DFT results

Q: What does PBEsol give for CdAl4O7 (C2/c) (+1.2% uniaxial strain along [100])?
A: The ΔE vs. the undeformed cell is 0.564 meV/atom and the σ (uniaxial, tension positive) is 1.361 GPa.

Q: What does PET-MAD-S 1.6 (machine-learned potential) give for Al₇Pt₃ (No. 229) (-1% biaxial strain parallel to (110))?
A: The ΔE vs. the undeformed cell is 2.018 meV/atom and the average in-plane stress (tensile positive) is -1.919 GPa.

Q: What does PET-OMat-S (machine-learned potential) give for Fe₄TiLaSi₄ (No. 12) (+3% strain along [010], no Poisson relaxation)?
A: The ΔE vs. the undeformed cell is 9.088 meV/atom and the σ (uniaxial, tension positive) is 6.559 GPa.

Task: estimate the MACE-MPA-0+D3(BJ) (machine-learned potential) result for bismuth disulfide (No. 12) (uniaxial strain ε = -1.6% along [100]).
Answer: ΔE vs. the undeformed cell 1.247 meV/atom and σ (uniaxial, tension positive) -1.072 GPa

Q: What does PBE give for CuAu-ordered GaAs₀.₅Sb₀.₅ (No. 115) (+4.5% strain along [001], no Poisson relaxation)?
A: The ΔE vs. the undeformed cell is 12.09 meV/atom.

Q: What does SevenNet-0 (machine-learned potential) give for iron distannide (No. 69) (uniaxial strain ε = +2% along [001])?
A: The ΔE vs. the undeformed cell is 1.994 meV/atom and the σ (uniaxial, tension positive) is 1.752 GPa.

Task: estimate the PET-OMAD-S (machine-learned potential) result for SnAlLi₅Ag (No. 160) (uniaxial strain ε = -2.4% along [0001]).
Answer: ΔE vs. the undeformed cell 2.760 meV/atom and σ (uniaxial, tension positive) -2.257 GPa

Task: estimate the PET-OMat-S (machine-learned potential) result for a 2D sheet of ordered W₀.₂₅Mo₀.₇₅Se₀.₂₅Te₁.₇₅ (isotropic in-plane strain of +1.5%).
Answer: ΔE vs. the undeformed cell 4.126 meV/atom and mean in-plane 2D stress (positive = tensile) 2.346 N/m

Q: What does EAM (force field) give for Co₃Fe₅ (No. 229) (+1.6% biaxial strain parallel to (001))?
A: The ΔE vs. the undeformed cell is 2.785 meV/atom and the average in-plane stress (tensile positive) is 2.477 GPa.

Task: estimate the PBE result for orthorhombic tridymite (silica) (No. 20) (+3% strain along [010], no Poisson relaxation).
Answer: ΔE vs. the undeformed cell 3.550 meV/atom and σ (uniaxial, tension positive) 2.364 GPa

Task: estimate the PET-OMat-S (machine-learned potential) result for NbLiS₃ (No. 148) (uniaxial strain ε = -1.5% along [11̄00]).
Answer: ΔE vs. the undeformed cell 0.850 meV/atom and σ (uniaxial, tension positive) -0.939 GPa

Task: estimate the MACE-MPA-0 (machine-learned potential) result for TlInS2-II (R-3m) (+2.25% shear strain between [0001] and [11-20]).
Answer: ΔE vs. the undeformed cell 0.731 meV/atom and τ 0.421 GPa

Task: estimate the PBEsol result for ordered Na₀.₈Li₀.₂F (No. 166) (+1% strain along [0001], no Poisson relaxation).
Answer: ΔE vs. the undeformed cell 0.310 meV/atom and σ (uniaxial, tension positive) 0.957 GPa

Task: estimate the PET-MAD-S 1.6 (machine-learned potential) result for LaB₁₂Pb (No. 123) (+1% biaxial strain parallel to (001)).
Answer: ΔE vs. the undeformed cell 2.517 meV/atom and average in-plane stress (tensile positive) 3.822 GPa

Task: estimate the rigid-ion Morse (force field) result for Mg2Zn3O5 (Cm) (+1.5% uniaxial strain along [100]).
Answer: ΔE vs. the undeformed cell 1.164 meV/atom and σ (uniaxial, tension positive) 2.118 GPa

Q: What does PET-OMat-S (machine-learned potential) give for ordered In₀.₄Ga₀.₄Al₀.₂P (No. 8) (-2% biaxial strain parallel to (010))?
A: The ΔE vs. the undeformed cell is 8.430 meV/atom and the average in-plane stress (tensile positive) is -3.013 GPa.